Q: What does r2SCAN give for LaMg2PdSi in I4/mmm?
A: The density is 5.08 g/cm3, the E_compound − E_competing phases is 26 meV atom⁻¹, the energy of cohesion is 3.86 eV/atom and the total DOS at the Fermi energy is 0.34 per eV per atom.

Task: estimate the r2SCAN+rVV10 result for Sr(H₂PO₂)₂ in C2/c, No. 15.
Answer: density 2.73 g/cm3, E_compound − E_competing phases 39 meV atom⁻¹ and energy of cohesion 4.36 eV/atom

Q: What does r2SCAN+rVV10 give for CaBe₂As₂ in P3̄m1, No. 164?
A: The density is 3.95 g/cm3, the E_compound − E_competing phases is -116 meV atom⁻¹ and the energy of cohesion is 3.99 eV/atom.

Q: What does r2SCAN give for Mg₃NF₃ in Pm3̄m, No. 221?
A: The density is 3.19 g/cm3 and the E_compound − E_competing phases is -15 meV atom⁻¹.
When it is measured, the density is 3.18 g/cm³ (cubic, X-ray density, powder X-ray diffraction).

Task: estimate the r2SCAN+rVV10 result for β-Cu₂HgI₄.
Answer: density 6.18 g/cm3, E_compound − E_competing phases 5 meV atom⁻¹ and energy of cohesion 2.36 eV/atom
In the lab, it shows a density of 6.009 g/cm³.

Task: estimate the r2SCAN+rVV10 result for Zr₂Ga₂SiTe in Cmcm, No. 63.
Answer: density 6.88 g/cm3, energy of cohesion 4.94 eV/atom and total DOS at the Fermi energy 0.323 per eV per atom

Q: What does PBE give for LaCu₅ in Cmcm, No. 63?
A: The density is 7.74 g/cm3, the E_compound − E_competing phases is 41 meV atom⁻¹, the energy of cohesion is 3.76 eV/atom and the total DOS at the Fermi energy is 0.53 per eV per atom.

Q: What does PBE give for BaRh₂Pb₂ in I4/mmm, No. 139?
A: The density is 9.59 g/cm3, the E_compound − E_competing phases is 12 meV atom⁻¹, the energy of cohesion is 4.14 eV/atom and the total DOS at the Fermi energy is 0.35 per eV per atom.

Q: What does r2SCAN+rVV10 give for Tl₂AlTeI₃ in P1̄, No. 2?
A: The density is 5.66 g/cm3, the E_compound − E_competing phases is 43 meV atom⁻¹ and the energy of cohesion is 2.85 eV/atom.

Q: What does r2SCAN+rVV10 give for RbMgCl₃ in P6₃/mmc, No. 194?
A: The density is 2.79 g/cm3, the E_compound − E_competing phases is 5 meV atom⁻¹ and the energy of cohesion is 3.62 eV/atom.
In the lab, RbMgCl3 (6H, P63/mmc) shows a density of 2.77 g/cm³ (single crystal).

Task: estimate the r2SCAN result for IrPt₂B₂ in P6₃/mmc, No. 194.
Answer: density 16.67 g/cm3, E_compound − E_competing phases 59 meV atom⁻¹, energy of cohesion 6.39 eV/atom and total DOS at the Fermi energy 0.38 per eV per atom

Task: estimate the r2SCAN result for NdNiGe in Pnma, No. 62.
Answer: density 8.01 g/cm3, E_compound − E_competing phases 40 meV atom⁻¹ and total DOS at the Fermi energy 0.84 per eV per atom

Q: What does r2SCAN+rVV10 give for CsAlTe₂ in C2/c, No. 15?
A: The density is 4.29 g/cm3, the E_compound − E_competing phases is -94 meV atom⁻¹ and the energy of cohesion is 3.37 eV/atom.

Task: estimate the r2SCAN+rVV10 result for Ca₃Sn₄Se₇ in I4/mmm, No. 139.
Answer: density 5.14 g/cm3 and energy of cohesion 4.06 eV/atom

Task: estimate the r2SCAN+rVV10 result for LuYTe₃ in R3̄, No. 148.
Answer: density 6.30 g/cm3, E_compound − E_competing phases 20 meV atom⁻¹ and energy of cohesion 4.89 eV/atom

Task: estimate the r2SCAN+rVV10 result for Pd₇Au₂Bi in C2/m, No. 12.
Answer: density 13.96 g/cm3, energy of cohesion 4.30 eV/atom and total DOS at the Fermi energy 0.50 per eV per atom